Computed values

amorphous form of In₂O₃, O atom (neighbours In at 2.10 Å (which has 6 O), In at 2.19 Å (6 O), In at 2.19 Å (6 O)), defect-free, quenched sample 4, 1 eV broadening, energy scale calibrated to ZnO's measured peak; LAK with a full core hole on r2SCAN geometries (remark: such values missed their lab check; a learned potential made the glass); oxygen K-edge absorption peak energy (5th of 5 peaks) 547.0 eV
amorphous multicomponent oxide with In, Ga and Zn cations in a mole ratio of 5:1:3, O atom (neighbours Ga at 1.82 Å (which has 4 O), In at 2.08 Å (5 O), In at 2.18 Å (6 O)), defect-free, quenched sample 3, 1 eV broadening, energy scale calibrated to ZnO's measured peak; r2SCAN with half a core hole (remark: such values missed their lab check; a learned potential made the glass); oxygen K-edge absorption peak energy (5th of 5 peaks) 544.0 eV
low-density non-crystalline InGaZnO₄ (mass density 4.75 g/cm³), O atom (neighbours Ga at 1.88 Å (which has 4 O), Ga at 2.03 Å (5 O), In at 2.22 Å (5 O), In at 2.27 Å (5 O)), defect-free, quenched sample 3, 1 eV broadening, energy scale calibrated to ZnO's measured peak; LAK with a full core hole on r2SCAN geometries (remark: such values missed their lab check; a learned potential made the glass); oxygen K-edge absorption peak energy (5th of 5 peaks) 544.0 eV
amorphous In-Ga oxide (In:Ga = 1:1), O atom (neighbours Ga at 1.85 Å (which has 5 O), In at 2.02 Å (6 O), In at 2.22 Å (6 O)), defect-free, quenched sample 2, 1 eV broadening, energy scale calibrated to ZnO's measured peak; r2SCAN with a full core hole (remark: such values missed their lab check; a learned potential made the glass); oxygen K-edge absorption peak energy (5th of 5 peaks) 546.4 eV